Computed values

*CH3OH → *CH2OH + *H over Rh(211)
functional: RPBE//rev-vdW-DF2
remark: not checked against measurements
ΔE_rxn (species adsorbed separately): -0.16 eV